Within DFT-HSE06, a (201)-oriented surface of Pr$_3$SbO$_7$ (Cmcm) (terminated by O (out of PrO$_2$) over O (out of PrO$_2$), PrSbO (out of PrSbO$_2$) and PrO$_2$, from the bulk band edges) (remark: 4f levels left out) is found to have a VBM depth below vacuum of 7.55 eV.
Within DFT-HSE06, the (110) surface of Ga2SnTe (I-42d) (ending in Ga2SnTe over Ga2SnTe, from the bulk band edges) is found to have a VBM depth below vacuum of 4.71 eV.
Within r²SCAN+rVV10, a (0001)-oriented surface of beta-ZrNBr (terminated by Br over Zr, from the bulk band edges) is found to have a VBM depth below vacuum of 6.38 eV.
Within DFT-r2SCAN, a (031)-oriented surface of AuV$_2$S$_4$ (Imm2) (terminated by V over S and S, from the bulk band edges) is found to have a VBM depth below vacuum of 5.64 eV.
Within DFT-HSE06, a (001)-oriented surface of CdZnSi$_2$As$_4$ (I$\bar{4}$) (terminated by half a plane of As over CdSi, from the bulk band edges) is found to have a VBM depth below vacuum of 5.58 eV.
A (100)-oriented surface of Ba$_2$FeTaO$_6$ (Fm$\bar{3}$m) (terminated by Ba$_2$O$_2$ over FeTaO$_4$, from the bulk band edges) was studied in DFT-HSE06, where its VBM depth below vacuum equals 4.19 eV.
Within r²SCAN+rVV10, the (110) surface of Ba3InSe4Cl (I4/mcm) (ending in half a plane of Ba2Cl2 over 2 Se, from the bulk band edges) is found to have a VBM depth below vacuum of 5.43 eV.
Within DFT-r2SCAN, a (011)-oriented surface of alpha-Cu$_3$V$_2$O$_8$ (terminated by Cu over O, from the bulk band edges) is found to have a VBM depth below vacuum of 6.67 eV.
Within r²SCAN+U, a (110)-oriented surface of ZnMo$_2$O$_4$ (Fd$\bar{3}$m) (terminated by 0.5 O (out of MoO$_2$) over ZnMoO$_2$, from the bulk band edges) is found to have a VBM depth below vacuum of 5.58 eV.
A (010)-oriented surface of Ca$_2$HfO$_4$ (Pbam) (terminated by O over Ca, from the bulk band edges) was studied in DFT-HSE06, where its VBM depth below vacuum equals 5.70 eV.
The (100) surface of Sr(NO2)2·H2O (P21) (ending in 2 O (out of O2H) over 2 N (out of N2O), O (out of N2O), N, H (out of O2H) and 2 O, from the bulk band edges) was studied in DFT-HSE06, where its VBM depth below vacuum equals 8.24 eV.
A (11$\bar{2}$0)-oriented surface of ZnAlAsSe (R3m) (terminated by ZnAlAsSe over ZnAlAsSe, from the bulk band edges) was studied in DFT-HSE06, where its VBM depth below vacuum equals 5.95 eV.
Within DFT-HSE06, the (10-10) surface of UOF4 (R3m) (ending in O over half a plane of F and U, from the bulk band edges) is found to have a VBM depth below vacuum of 10.55 eV.
Within DFT-r2SCAN, a (101)-oriented surface of BaMgSi (Pnma) (terminated by Ba over BaSi, from the bulk band edges) is found to have a VBM depth below vacuum of 2.18 eV.
Within DFT-HSE06, a (20$\bar{1}$)-oriented surface of SrCa(O$_2$)$_2$ (C2/m) (terminated by O over Ca, from the bulk band edges) is found to have a VBM depth below vacuum of 5.46 eV.
Within DFT-r2SCAN, a (11$\bar{3}$)-oriented surface of double perovskite La$_2$MgIrO$_6$ (terminated by O over 3 O, from the bulk band edges) is found to have a VBM depth below vacuum of 4.46 eV.
A (101)-oriented surface of TlCdBr$_3$ (Pnma) (terminated by Tl over Br, Tl, Br, Br and Cd, from the bulk band edges) was studied in r²SCAN+rVV10, where its VBM depth below vacuum equals 5.12 eV.
A (0001)-oriented surface of W$_2$SeS$_3$ (P$\bar{6}$m2) (terminated by S over W, S, S, W, S and Se, from the bulk band edges) was studied in DFT-HSE06, where its VBM depth below vacuum equals 5.42 eV.
A (100)-oriented surface of Ba$_2$UO$_2$(PO$_4$)$_2$ (C2/m) (terminated by O over Ba, from the bulk band edges) was studied in DFT-r2SCAN, where its VBM depth below vacuum equals 7.05 eV.
A (110)-oriented surface of SrCaMo$_2$O$_8$ (I$\bar{4}$m2) (terminated by 2 O over CaMo, from the bulk band edges) was studied in DFT-HSE06, where its VBM depth below vacuum equals 9.19 eV.
Within DFT-r2SCAN, a (001)-oriented surface of Zn$_2$SnGeN$_4$ (I$\bar{4}$) (terminated by Zn (out of ZnSn) over 2 N, from the bulk band edges) is found to have a VBM depth below vacuum of 5.06 eV.
A (10$\bar{1}$7)-oriented surface of CaBiO$_3$ (R3) (terminated by CaO over O, from the bulk band edges) was studied in DFT-HSE06, where its VBM depth below vacuum equals 6.11 eV.
Within DFT-HSE06, a (001)-oriented surface of MgZn$_3$S$_4$ (Pm) (terminated by ZnS over ZnS and ZnS, from the bulk band edges) is found to have a VBM depth below vacuum of 7.03 eV.
A (001)-oriented surface of C$_8$H$_{16}$CoO$_{12}$ (P$\bar{1}$) (terminated by H over H and O, from the bulk band edges) was studied in r²SCAN+U+rVV10, where its VBM depth below vacuum equals 4.73 eV.
Within DFT-HSE06, the (001) surface of Ba2GeSe2S2 (P21/m) (ending in Ba over S, from the bulk band edges) is found to have a VBM depth below vacuum of 4.65 eV.
A (01$\bar{1}$2)-oriented surface of Ca$_3$IrO$_6$ (R$\bar{3}$) (terminated by CaO$_2$ over Ca, from the bulk band edges) was studied in DFT-r2SCAN, where its VBM depth below vacuum equals 4.40 eV.
A (001)-oriented surface of Ca$_6$MoO$_8$ (I4/mmm) (terminated by Ca$_2$MoO$_4$ over O, from the bulk band edges) was studied in DFT-HSE06, where its VBM depth below vacuum equals 3.11 eV.
A (121)-oriented surface of olivine-type Ca$_2$SnS$_4$ (terminated by S over 2 S, from the bulk band edges) was studied in DFT-HSE06, where its VBM depth below vacuum equals 6.89 eV.
Within DFT-HSE06, a (001)-oriented surface of Sr$_3$Ga$_4$O$_9$ (P$\bar{1}$) (terminated by GaO over O, from the bulk band edges) is found to have a VBM depth below vacuum of 7.00 eV.
Within DFT-r2SCAN, a (011)-oriented surface of K$_2$In$_2$B$_2$P$_4$O$_{16}$(OH)$_2$ (P$\bar{1}$) (terminated by O over K, from the bulk band edges) is found to have a VBM depth below vacuum of 7.27 eV.
A (10$\bar{1}$7)-oriented surface of SrZrN$_2$ (R$\bar{3}$m) (terminated by half a plane of Sr over N, from the bulk band edges) was studied in DFT-r2SCAN, where its VBM depth below vacuum equals 2.40 eV.
Within DFT-HSE06, a (100)-oriented surface of Cu$_4$P$_3$Se$_4$ (P$\bar{1}$) (terminated by Cu over P, from the bulk band edges) is found to have a VBM depth below vacuum of 5.70 eV.